tetragonal PaON in P4/nmm, No. 129 / HSE06 hybrid DFT / bulk modulus K at the HSE06 level 261 GPa / G<sub>HSE06</sub> 107 GPa / E (HSE06) 282 GPa
cubic Ba<sub>2</sub>RhTaO<sub>6</sub> in Fm-3m, No. 225 / HSE06 hybrid DFT / bulk modulus K at the HSE06 level 182 GPa / G<sub>HSE06</sub> 107 GPa / E (HSE06) 267 GPa
orthorhombic scandium oxyfluoride in Fddd, No. 70 / HSE06 hybrid DFT / bulk modulus K at the HSE06 level 164 GPa / G<sub>HSE06</sub> 77 GPa / E (HSE06) 200 GPa
rhombohedral Mg<sub>3</sub>Ti<sub>2</sub>O<sub>5</sub> in R-3m, No. 166 / HSE06 hybrid DFT / bulk modulus K at the HSE06 level 204 GPa / G<sub>HSE06</sub> 165 GPa / E (HSE06) 389 GPa